Relaxed structures from a DFT study of interstitial Cu at the As core of the perfect 60° dislocation in AlAs (F-43m)

They can include metastable forms and reference structures, such as a clean host or a free molecule. Learned potentials proposed many of the starting structures, and made any amorphous part.

The defect in the dipole's cell (Al288As288Cu, charge +3), relaxed in r2SCAN:
577
Lattice="18.933 -19.7561 -0.9002 22.6942 19.7561 0.4501 0 0 16.0645" pbc="T T T"
As 24.823 -0.436 -0.267
As 23.023 -3.706 -0.022
Al 18.337 -2.868 -0.039
Al 25.337 -2.869 -0.015
As 20.886 -6.989 0.141
Al 23.197 -6.171 0.116
As 16.085 -3.739 0.056
As 30.358 -3.429 0.149
As 20.66 -16.873 0.214
Al 23.029 -16.029 0.209
As 23.202 -13.564 0.231
Al 25.56 -12.765 0.243
As 25.621 -10.276 0.213
Al 20.944 -9.454 0.211
Al 27.965 -9.439 0.249
As 27.975 -6.92 0.177
Al 16.273 -6.191 0.211
Al 30.312 -5.995 0.238
Al 16.131 -16.057 0.27
As 16.291 -13.602 0.331
Al 18.593 -12.749 0.264
As 18.637 -10.289 0.263
Al 14.074 -9.5 0.384
As 14.016 -7.068 0.386
Al 11.636 -3.035 0.423
Al 32.896 -2.769 0.449
As 11.784 -10.307 0.517
As 11.148 -0.619 0.504
Al 9.463 -6.384 0.625
As 40.473 -0.439 0.615
Al 35.964 0.428 0.649
As 7.143 -7.062 0.734
As 33.574 -0.37 0.713
As 9.452 -3.989 0.761
As 36.519 2.848 0.789
Al 5.167 -2.84 0.894
Al 34.49 7.035 0.906
Al 32.189 3.942 0.957
As 32.172 6.342 1.012
As 5.75 -0.421 1.085
Al 1.208 0.45 1.056
Al 8.168 0.396 1.141
As 8.855 2.785 1.141
As 29.927 3.113 1.072
Al 29.846 10.277 1.112
As 11.332 6.028 1.238
Al 27.583 7.078 1.18
As 13.675 9.461 1.243
As 27.544 9.502 1.204
Al 11.363 3.497 1.271
As 25.329 6.185 1.301
Al 13.668 6.947 1.302
As 20.684 9.449 1.33
Al 16.024 10.279 1.31
Al 22.991 10.289 1.301
As 23.049 12.75 1.332
As 16.091 12.765 1.312
Al 25.353 13.607 1.289
As 16.253 2.854 1.432
Al 25.465 3.739 1.362
As 18.414 6.157 1.37
Al 20.726 6.986 1.36
Al 18.449 13.567 1.352
As 18.656 16.033 1.414
As 25.542 16.065 1.377
Al 21.029 16.882 1.419
As 23.22 2.856 1.463
Al 18.571 3.694 1.458
As 14.416 -0.512 1.561
Al 16.68 0.411 1.629
As 21.358 -0.438 1.714
As 28.267 -0.371 1.729
Al 23.629 0.419 1.702
As 19.515 -3.71 1.992
As 26.623 -3.656 2.035
Al 14.925 -2.915 2.047
Al 21.804 -2.878 1.956
Al 30.255 0.915 2.004
As 24.405 -6.975 2.139
Al 19.712 -6.17 2.141
Al 28.969 -2.768 2.09
Al 19.544 -16.033 2.227
Al 22.052 -12.738 2.239
As 22.109 -10.27 2.221
Al 24.439 -9.453 2.212
As 17.426 -7.009 2.22
Al 26.734 -6.137 2.163
As 17.216 -16.908 2.267
As 19.725 -13.574 2.266
Al 15.193 -12.749 2.35
As 29.125 -10.319 2.275
Al 17.495 -9.463 2.274
As 31.483 -6.889 2.273
As 15.21 -10.309 2.379
Al 12.871 -6.292 2.411
Al 33.865 -6.14 2.415
As 12.748 -3.869 2.408
Al 10.632 -9.545 2.545
As 34.033 -3.658 2.465
Al 36.466 -2.872 2.525
As 10.606 -7.138 2.608
As 37.023 -0.446 2.647
Al 39.393 0.418 2.629
Al 6.051 -6.223 2.764
Al 8.44 -3.102 2.808
Al 32.655 0.689 2.759
Al 35.516 3.779 2.813
As 6.133 -3.786 2.881
As 33.226 3.057 2.939
As 35.593 6.206 2.896
Al 31.033 7.102 3.04
As 9.004 -0.731 3.137
As 2.292 -0.408 3.057
Al 4.663 0.454 3.087
As 5.237 2.878 3.115
Al 7.664 3.649 3.148
Al 28.779 3.903 3.107
As 30.998 9.511 3.1
As 7.785 6.133 3.159
As 28.74 6.312 3.171
Al 10.158 6.917 3.228
Al 12.51 10.337 3.233
Al 26.413 10.311 3.228
As 12.666 2.753 3.306
As 14.887 6.14 3.329
Al 24.177 7.007 3.314
As 17.196 9.449 3.325
As 24.128 9.459 3.301
Al 19.526 10.271 3.339
As 26.442 12.751 3.283
Al 21.923 13.579 3.349
As 26.611 2.901 3.373
Al 15.001 3.661 3.406
As 21.892 6.159 3.372
Al 17.221 6.974 3.367
As 19.595 12.739 3.357
As 22.133 16.04 3.418
Al 24.467 16.916 3.395
Al 13.151 0.31 3.479
As 19.77 2.86 3.489
Al 22.056 3.703 3.458
As 17.882 -0.435 3.68
As 24.825 -0.436 3.748
Al 20.163 0.415 3.686
Al 27.052 0.489 3.692
As 23.023 -3.706 3.993
Al 18.338 -2.869 3.977
Al 25.337 -2.87 4.001
Al 23.198 -6.172 4.132
As 16.085 -3.742 4.077
As 20.659 -16.873 4.229
Al 23.029 -16.03 4.224
As 23.202 -13.564 4.248
As 25.621 -10.275 4.23
Al 20.944 -9.455 4.226
As 20.887 -6.99 4.157
As 27.974 -6.92 4.193
Al 16.274 -6.193 4.228
As 30.358 -3.429 4.165
Al 16.131 -16.059 4.285
As 16.292 -13.604 4.345
Al 25.56 -12.764 4.26
Al 18.593 -12.749 4.28
As 18.638 -10.289 4.278
Al 27.964 -9.438 4.266
Al 30.312 -5.995 4.254
Al 14.075 -9.504 4.4
As 14.018 -7.074 4.403
Al 11.63 -3.027 4.426
As 11.126 -0.647 4.361
As 11.784 -10.309 4.533
Al 32.896 -2.769 4.465
Al 9.462 -6.388 4.641
As 40.473 -0.439 4.63
As 33.574 -0.37 4.729
Al 35.963 0.428 4.664
As 7.142 -7.065 4.751
As 9.451 -3.999 4.777
As 36.519 2.848 4.805
Al 5.158 -2.841 4.908
Al 34.49 7.033 4.922
Al 32.189 3.941 4.973
As 32.171 6.341 5.028
As 5.73 -0.423 5.098
Al 1.209 0.449 5.068
Al 8.149 0.369 5.115
As 29.926 3.112 5.088
Al 29.846 10.276 5.128
As 8.849 2.769 5.155
Al 27.583 7.077 5.196
As 27.543 9.501 5.221
Al 11.354 3.486 5.279
As 11.33 6.022 5.253
As 25.329 6.185 5.317
Al 13.665 6.943 5.317
As 20.684 9.449 5.346
As 13.675 9.459 5.258
Al 16.022 10.278 5.326
Al 22.99 10.289 5.316
As 23.048 12.749 5.348
As 16.09 12.764 5.328
Al 25.352 13.606 5.305
As 16.253 2.852 5.448
Al 25.465 3.739 5.378
As 18.414 6.156 5.386
Al 20.725 6.986 5.376
Al 18.448 13.566 5.367
As 18.655 16.033 5.43
As 25.536 16.063 5.391
Al 21.028 16.882 5.433
As 23.22 2.856 5.479
Al 18.568 3.693 5.476
As 14.416 -0.511 5.561
Al 16.672 0.406 5.647
As 21.362 -0.438 5.728
As 28.267 -0.371 5.745
Al 23.631 0.42 5.717
As 19.517 -3.711 6.007
Al 21.805 -2.878 5.972
Al 30.255 0.914 6.021
As 26.622 -3.656 6.052
Al 14.92 -2.905 6.063
Al 28.968 -2.768 6.106
Al 19.543 -16.033 6.242
As 22.109 -10.27 6.238
Al 24.439 -9.453 6.229
As 17.429 -7.011 6.235
As 24.404 -6.975 6.156
Al 19.714 -6.171 6.157
Al 26.733 -6.137 6.179
As 17.215 -16.907 6.284
As 19.724 -13.574 6.283
Al 22.051 -12.738 6.255
As 29.125 -10.321 6.291
Al 17.497 -9.466 6.291
As 31.483 -6.889 6.289
Al 15.195 -12.755 6.365
As 15.214 -10.317 6.392
Al 12.87 -6.288 6.423
Al 33.865 -6.14 6.431
As 12.742 -3.865 6.413
As 34.033 -3.659 6.481
Al 36.466 -2.872 6.541
Al 10.633 -9.546 6.561
As 10.606 -7.14 6.625
Al 39.392 0.419 6.643
As 37.022 -0.446 6.663
Al 6.049 -6.223 6.779
Al 8.436 -3.106 6.815
Al 32.655 0.688 6.776
Al 35.516 3.777 6.829
As 6.128 -3.786 6.893
As 35.593 6.204 6.912
As 33.225 3.056 6.955
As 8.988 -0.731 7.122
As 2.286 -0.409 7.073
Al 4.656 0.454 7.099
As 5.236 2.877 7.13
Al 28.779 3.903 7.123
Al 31.033 7.1 7.056
As 30.998 9.509 7.116
Al 7.665 3.644 7.157
As 7.785 6.13 7.174
As 28.74 6.312 7.187
Al 10.158 6.914 7.241
Al 12.51 10.337 7.248
Al 26.412 10.311 7.244
As 12.665 2.749 7.317
As 14.887 6.138 7.344
Al 24.178 7.008 7.33
As 17.195 9.449 7.341
As 24.127 9.46 7.317
As 26.441 12.751 7.298
As 26.611 2.901 7.389
Al 14.999 3.659 7.42
As 21.893 6.16 7.388
Al 17.22 6.974 7.382
Al 19.525 10.271 7.355
As 19.594 12.739 7.373
Al 21.921 13.578 7.364
As 22.129 16.04 7.434
Al 24.461 16.916 7.41
Al 13.146 0.303 7.472
As 19.772 2.861 7.505
Al 22.056 3.705 7.474
As 17.895 -0.436 7.688
Al 20.169 0.417 7.699
Al 27.052 0.489 7.709
As 24.824 -0.436 7.764
As 23.023 -3.706 8.01
Al 18.339 -2.87 7.991
Al 25.336 -2.869 8.017
Al 23.197 -6.171 8.149
As 16.089 -3.743 8.087
As 20.658 -16.873 8.245
Al 23.028 -16.03 8.238
As 25.621 -10.277 8.246
Al 20.944 -9.455 8.243
As 20.886 -6.99 8.174
As 27.974 -6.921 8.209
Al 16.276 -6.194 8.242
As 30.358 -3.429 8.182
Al 16.131 -16.058 8.303
As 23.201 -13.564 8.264
Al 25.561 -12.767 8.275
Al 18.593 -12.749 8.297
As 18.637 -10.289 8.296
Al 27.964 -9.44 8.281
Al 30.312 -5.996 8.27
As 11.113 -0.653 8.34
As 16.291 -13.602 8.364
Al 14.078 -9.515 8.412
As 14.024 -7.088 8.405
Al 11.625 -3.032 8.431
As 11.785 -10.312 8.549
Al 32.897 -2.77 8.482
As 40.469 -0.439 8.645
Al 9.46 -6.389 8.656
As 33.575 -0.371 8.745
Al 35.965 0.428 8.681
As 7.14 -7.066 8.765
As 9.447 -3.999 8.786
As 36.519 2.848 8.821
Al 5.15 -2.843 8.918
Al 34.489 7.031 8.938
Al 32.189 3.94 8.988
As 32.171 6.339 9.044
As 5.718 -0.425 9.113
Al 8.137 0.364 9.095
Al 1.202 0.45 9.082
As 29.926 3.112 9.104
Al 29.845 10.274 9.143
As 8.846 2.763 9.167
Al 27.583 7.077 9.212
As 27.543 9.501 9.237
Al 11.351 3.484 9.284
As 11.33 6.02 9.268
As 25.329 6.185 9.333
Al 13.665 6.944 9.331
As 13.674 9.459 9.274
Al 16.022 10.278 9.341
Al 22.99 10.289 9.332
As 16.09 12.764 9.344
Al 25.349 13.605 9.32
Al 25.465 3.74 9.394
As 18.415 6.158 9.401
Al 20.726 6.987 9.392
As 20.684 9.449 9.362
As 23.046 12.749 9.364
Al 18.448 13.566 9.383
As 18.654 16.033 9.446
As 25.53 16.062 9.406
Al 21.026 16.882 9.449
As 16.256 2.852 9.462
As 23.22 2.857 9.495
Al 18.569 3.696 9.49
As 14.436 -0.512 9.556
Al 16.685 0.405 9.649
As 21.362 -0.437 9.745
Al 23.63 0.42 9.734
As 28.266 -0.371 9.762
As 19.516 -3.711 10.024
Al 21.804 -2.877 9.989
Al 30.255 0.914 10.035
As 26.622 -3.657 10.068
Al 14.929 -2.909 10.076
Al 28.968 -2.769 10.122
Al 24.439 -9.454 10.245
As 24.404 -6.976 10.172
Al 19.711 -6.169 10.174
Al 26.733 -6.138 10.195
As 17.215 -16.907 10.301
Al 19.544 -16.034 10.26
As 19.724 -13.575 10.299
Al 22.051 -12.738 10.272
As 22.109 -10.271 10.254
As 29.125 -10.322 10.307
Al 17.495 -9.464 10.308
As 17.426 -7.01 10.253
As 31.483 -6.89 10.306
Al 15.193 -12.749 10.384
As 15.21 -10.309 10.415
Al 12.881 -6.32 10.426
Al 33.865 -6.14 10.447
As 12.767 -3.906 10.39
As 34.033 -3.659 10.498
Al 10.632 -9.549 10.577
As 10.607 -7.143 10.638
Al 36.466 -2.872 10.558
As 37.023 -0.446 10.68
Al 39.394 0.419 10.663
Al 6.046 -6.228 10.793
Al 8.422 -3.118 10.818
Al 32.655 0.687 10.792
Al 35.516 3.778 10.846
As 6.118 -3.79 10.905
As 35.593 6.205 10.93
As 33.225 3.057 10.972
As 8.928 -0.721 11.141
As 2.276 -0.408 11.089
Al 4.639 0.459 11.105
As 5.233 2.878 11.146
Al 28.779 3.902 11.14
Al 31.033 7.099 11.073
As 30.997 9.508 11.132
Al 7.664 3.64 11.168
As 7.784 6.126 11.19
As 28.74 6.31 11.204
As 12.67 2.775 11.338
Al 10.157 6.912 11.255
Al 24.177 7.008 11.346
As 24.127 9.459 11.333
Al 12.51 10.336 11.264
Al 26.411 10.309 11.259
As 26.438 12.75 11.314
As 26.61 2.901 11.405
Al 15.013 3.672 11.435
As 14.89 6.147 11.36
As 21.893 6.161 11.403
Al 17.224 6.978 11.398
As 17.197 9.452 11.357
Al 19.527 10.273 11.371
As 19.594 12.74 11.389
Al 21.921 13.579 11.38
Al 24.46 16.916 11.426
Al 13.251 0.369 11.476
As 19.773 2.862 11.519
Al 22.057 3.705 11.49
As 22.128 16.04 11.451
As 17.891 -0.434 11.705
Al 20.166 0.418 11.716
Al 27.051 0.488 11.726
As 24.824 -0.436 11.781
As 23.022 -3.706 12.026
Al 18.339 -2.866 12.01
Al 25.336 -2.869 12.033
As 11.197 -0.767 12.014
As 16.09 -3.74 12.106
As 20.885 -6.99 12.19
As 27.974 -6.921 12.225
Al 23.197 -6.171 12.165
As 30.357 -3.43 12.198
As 20.659 -16.873 12.262
Al 16.131 -16.058 12.319
Al 23.028 -16.03 12.256
As 23.202 -13.564 12.28
Al 25.56 -12.767 12.291
Al 18.593 -12.749 12.312
As 18.637 -10.289 12.311
As 25.621 -10.277 12.262
Al 20.943 -9.454 12.259
Al 27.964 -9.44 12.297
Al 16.272 -6.191 12.26
Al 30.312 -5.996 12.286
As 16.291 -13.603 12.38
Al 14.074 -9.5 12.437
As 14.015 -7.068 12.44
Al 11.64 -3.135 12.404
Al 32.896 -2.769 12.498
As 11.784 -10.308 12.567
Al 9.457 -6.398 12.669
As 40.472 -0.439 12.665
Al 35.965 0.428 12.697
As 7.137 -7.069 12.78
As 9.437 -4.004 12.791
As 33.575 -0.371 12.762
As 36.519 2.848 12.838
Al 5.151 -2.848 12.935
Al 32.189 3.941 13.005
Al 34.49 7.034 12.955
As 5.697 -0.424 13.12
Al 1.207 0.45 13.106
Al 8.091 0.382 13.136
As 29.927 3.112 13.12
As 32.171 6.341 13.061
As 8.846 2.765 13.187
Al 27.583 7.076 13.228
Al 29.844 10.272 13.159
Al 11.358 3.49 13.316
As 11.33 6.022 13.286
As 25.328 6.184 13.349
Al 13.667 6.946 13.349
As 13.675 9.46 13.29
As 27.541 9.499 13.252
Al 22.99 10.289 13.349
Al 25.349 13.604 13.336
Al 25.464 3.739 13.41
As 18.416 6.159 13.418
Al 20.727 6.987 13.408
As 20.684 9.45 13.379
Al 16.023 10.279 13.358
As 23.046 12.749 13.38
As 16.09 12.764 13.361
Al 18.449 13.567 13.4
As 25.53 16.062 13.424
As 16.258 2.855 13.479
As 23.22 2.856 13.511
Al 18.573 3.697 13.505
As 18.656 16.033 13.463
Al 21.028 16.882 13.468
As 14.423 -0.5 13.591
Al 16.687 0.41 13.67
As 21.359 -0.437 13.762
As 28.267 -0.371 13.778
Al 23.629 0.42 13.751
As 19.516 -3.71 14.041
Al 21.804 -2.877 14.005
As 26.622 -3.657 14.084
Al 14.927 -2.902 14.089
Al 28.968 -2.768 14.138
Al 30.255 0.914 14.055
As 24.404 -6.976 14.187
Al 19.711 -6.169 14.19
Al 26.733 -6.137 14.211
As 17.215 -16.907 14.317
Al 19.544 -16.033 14.276
As 19.724 -13.574 14.315
Al 22.052 -12.737 14.288
As 22.109 -10.27 14.27
As 29.125 -10.32 14.323
Al 17.496 -9.464 14.323
Al 24.439 -9.453 14.26
As 17.426 -7.01 14.269
As 31.484 -6.889 14.322
Cu 11.069 -0.516 14.272
Al 15.194 -12.75 14.399
As 15.211 -10.31 14.43
As 12.742 -3.843 14.446
Al 12.868 -6.277 14.462
Al 33.866 -6.14 14.463
As 34.033 -3.659 14.514
Al 10.633 -9.541 14.594
Al 36.466 -2.872 14.574
As 10.605 -7.132 14.656
As 37.023 -0.446 14.696
Al 39.393 0.419 14.679
Al 6.046 -6.231 14.81
Al 8.432 -3.141 14.841
Al 32.656 0.688 14.808
As 6.122 -3.792 14.924
Al 35.517 3.779 14.862
As 35.593 6.205 14.945
As 33.226 3.057 14.988
As 2.291 -0.407 15.111
Al 4.66 0.456 15.144
Al 31.034 7.103 15.089
As 30.999 9.512 15.148
As 8.883 -0.736 15.176
As 5.236 2.878 15.164
Al 7.663 3.645 15.19
Al 28.779 3.904 15.156
As 7.785 6.129 15.206
As 28.741 6.312 15.22
Al 10.158 6.915 15.275
As 24.126 9.458 15.349
Al 12.51 10.337 15.281
Al 26.411 10.308 15.276
As 26.439 12.749 15.33
As 12.674 2.768 15.36
As 26.611 2.902 15.421
As 14.89 6.147 15.377
As 21.892 6.159 15.42
Al 17.224 6.978 15.414
Al 24.177 7.007 15.362
As 17.197 9.452 15.374
Al 19.528 10.273 15.387
As 19.596 12.74 15.406
Al 21.924 13.579 15.397
Al 24.466 16.917 15.447
Al 13.205 0.34 15.542
As 19.771 2.861 15.536
Al 15.012 3.671 15.451
Al 22.056 3.704 15.506
As 22.133 16.04 15.468
As 17.883 -0.435 15.727
Al 20.164 0.417 15.734
Al 27.051 0.489 15.742
